Crystal & System & Method & Remark & Shortest adsorbate–surface Cl–Ta distance [angstrom] \\
\hline
AlCl3 adsorbed on bare cubic TaN(100), distorted & coverage 0.65 per nm², intact & rev-vdW-DF2 & the thin slab distorts; the surface is metastable, as it has a lower form & 2.64 \\
adsorbed Cl2 on bare Ta(110) & coverage 0.81 per nm², reacted: split into 2 × Cl (on Ta), 1 Cl-Cl bond opened & RPBE & - & 2.61 \\
atomic Cl adsorbed on the clean TaC(100) surface & coverage 0.78 per nm² & rev-vdW-DF2 & - & 2.41 \\